DFT results

Calculations on the band of the bend of CH bonded to two C and Ru (the 3rd highest in wavenumber of 3 such; 5 modes per cell) at the reacting site before the step O-H* + O-Ru(EtCp)* → (O)2Ru* + EtCpH (earlier: Ru(EtCp)(dmpd) binds at O-H and loses dmpd as Hdmpd; dmpd = 2,4-dimethylpentadienyl) on amorphous SiO2 with 4.1 OH/nm² (computational cell 1.5 nm² in area) with DFT (PBEsol) (remark: not checked against measurements; one small patch, and a learned potential made the glass) yield an infrared intensity per cell for polarization perpendicular to the surface of 7.4 km/mol.
Calculations on a Nb–C defect pair (Nb(Hf)–C(O)) in monoclinic hafnium oxide (ground-state configuration in each charge state) with DFT (r2SCAN) (remark: not checked against measurements) yield a lowest principal value of the defect elastic dipole, q = -1, Fermi energy at the valence-band maximum (expansion positive) of 0.0 eV, a second-largest principal value of the elastic dipole tensor P_ij at q = -1 with the Fermi level at the valence band edge (positive sign for expansion) of 2.5 eV and a largest principal value of the elastic dipole tensor in charge state -1 with the Fermi level at the VBM (positive for lattice expansion) of 6.2 eV.